First-principles data

1. Al$_3$Ga$_2$SI$_9$ [P$\bar{1}$]: r2SCAN rigidity modulus 3 GPa, tensile modulus 8 GPa
2. TlSbO$_3$ [P6$_3$22]: r2SCAN+rVV10 rigidity modulus 26 GPa, tensile modulus 64 GPa
3. PdCuO$_3$ [P$\bar{1}$]: r2SCAN+U rigidity modulus 64 GPa, tensile modulus 170 GPa
4. Sn$_3$Ba$_4$SbO$_{12}$ [Im$\bar{3}$m]: PBEsol rigidity modulus 89 GPa, tensile modulus 222 GPa
5. HfPt$_2$O$_6$ [P4$_2$/mnm]: r2SCAN rigidity modulus 79 GPa, tensile modulus 215 GPa
6. Al$_9$Ti [Cmmm]: r2SCAN rigidity modulus 61 GPa, tensile modulus 152 GPa
7. K2HgCl4 [Pbam]: r2SCAN+rVV10 rigidity modulus 10 GPa, tensile modulus 26 GPa
8. Cr$_{12}$O$_{17}$S [C2]: r2SCAN+U rigidity modulus 114 GPa, tensile modulus 291 GPa
9. Au$_2$PdSiSe$_4$ [Ibam]: r2SCAN+rVV10 rigidity modulus 12 GPa, tensile modulus 31 GPa
10. In$_2$CaP$_2$ [P6$_3$/mmc]: r2SCAN+rVV10 rigidity modulus 40 GPa, tensile modulus 99 GPa
11. SrSe3 [Pca21]: r2SCAN+rVV10 rigidity modulus 13 GPa, tensile modulus 34 GPa
12. zinc-blende RuC: r2SCAN rigidity modulus 75 GPa, tensile modulus 206 GPa